Simulation summary

According to RPBE, an atomically thin sheet of Sc2Se2Te (same cell size and shape as Ga2Se2Te) has an ionisation energy of 5.3 eV.
At the HSE06@PBE level, an atomically thin sheet of NbOBrI (strained +3% along both in-plane axes) shows an ionisation energy of 5.5 eV.
According to HSE06@PBE, an atomically thin sheet of Ga4TeSeS2 (remark: doubtful) has an ionisation energy of 6.0 eV.
According to r2SCAN, an atomically thin sheet of BiAsSe2Te (remark: doubtful) has an ionisation energy of 6.1 eV.
According to PBE, an atomically thin sheet of Sn2TiZrS8 (strained +3% along both in-plane axes) has an ionisation energy of 6.7 eV.
At the rev-vdW-DF2 level, an atomically thin sheet of BaGeO2 shows an ionisation energy of 3.2 eV.
According to r2SCAN, an atomically thin sheet of gallium monotelluride has an ionisation energy of 5.5 eV.
At the SCAN level, an atomically thin sheet of diantimony trisulfide shows an ionisation energy of 5.7 eV.